[r²SCAN, for the best-conducting or the mean polarisation] AlMn₅ in No. 65: Epl of the lowest plasmon mode (best-conducting or average polarization) = 16.38 eV
[r²SCAN+rVV10, for the best-conducting or the mean polarisation] Cu₃Se₄Te in No. 65 (remark: above a zero of ε1 at 3.67 eV that is too damped to count): Epl of the lowest plasmon mode (best-conducting or average polarization) = 18.82 eV
[r²SCAN+rVV10, for the best-conducting or the mean polarisation] Ge₂Pd₃ in No. 63 (remark: above a zero of ε1 at 4.60 eV that is too damped to count): Epl of the lowest plasmon mode (best-conducting or average polarization) = 17.44 eV
[r²SCAN+rVV10, for the best-conducting or the mean polarisation] Bi₄Sn₂Tl₃ in No. 66: Epl of the lowest plasmon mode (best-conducting or average polarization) = 11.61 eV